Calculations on GdAu₃O₆ (space group C2/c) with hybrid DFT (HSE06) yield a computed band-gap energy of 2.86 eV.